Computed values

HSE06 gives a 2D sheet of Ge2SbBiSe5 (remark: doubtful) a VBM depth below vacuum of 5.6 eV.
PBE+D3(BJ) predicts that a 2D sheet of SnSSe (two monolayers in the same orientation, selenium above selenium) has a cell length a of 3.744 Å, a mean nearest-neighbor separation of 2.639 Å, a vertical height h between the lowest and highest atoms of 8.992 Å and a centre-to-centre interlayer spacing of 5.917 Å.